Simulation summary

Formula & Symmetry & System & Method & Remark & Result \\
\hline
zinc-blende InP & F-43m & interstitial Li, charge +1, no free-carrier scattering, 1e20 defects/cm³ & PBEsol (partly with r2SCAN force constants) + T-matrix and Boltzmann transport & the same calculation in r2SCAN missed its lab check on dopants that give free carriers; the defect's scattering is probably a little low & mean phonon-defect scattering rate τ⁻¹ at 0.5 THz from the force-constant perturbation V$_K$ alone 0.014 ns⁻¹; mean phonon-defect scattering rate τ⁻¹ at 1 THz from the force-constant perturbation V$_K$ alone 0.43 ns⁻¹; mean phonon-defect scattering rate τ⁻¹ at 1.5 THz from the force-constant perturbation V$_K$ alone 7.2 ns⁻¹; mean phonon-defect scattering rate τ⁻¹ at 2 THz from the force-constant perturbation V$_K$ alone 46 ns⁻¹; mean phonon-defect scattering rate τ⁻¹ at 3 THz from the force-constant perturbation V$_K$ alone 11 ns⁻¹ \\
3C-carborundum & - & Mo atom occupying a Si lattice site (Mo$_{\mathrm{Si}}$), neutral, 2 unpaired electrons, 1e20 defects/cm³ & r2SCAN + T-matrix and Boltzmann transport & this method missed its lab check; leaves out scattering by the defect's spin or reorientation & mean phonon-defect scattering rate τ⁻¹ at 2 THz from the force-constant perturbation V$_K$ alone 0.098 ns⁻¹; mean phonon-defect scattering rate τ⁻¹ at 3 THz from the force-constant perturbation V$_K$ alone 0.55 ns⁻¹; mean phonon-defect scattering rate τ⁻¹ at 4 THz from the force-constant perturbation V$_K$ alone 2.2 ns⁻¹; mean phonon-defect scattering rate τ⁻¹ at 6 THz from the force-constant perturbation V$_K$ alone 40 ns⁻¹; mean phonon-defect scattering rate τ⁻¹ at 8 THz from the force-constant perturbation V$_K$ alone 140 ns⁻¹; mean phonon-defect scattering rate τ⁻¹ at 12 THz from the force-constant perturbation V$_K$ alone 46 ns⁻¹ \\